CsMgH₃ (101̄1) surface in No. 166 | r2SCAN meta-GGA | ionization potential 3.70 eV
mullite-type Al₅O₆(BO₃), (010)-oriented surface | r2SCAN meta-GGA | ionization potential 7.48 eV
LiBaN (100) surface in No. 62 | r2SCAN meta-GGA | ionization potential 1.60 eV
Li₃AgSe₂ (121) surface in No. 72 | r2SCAN meta-GGA | ionization potential 4.90 eV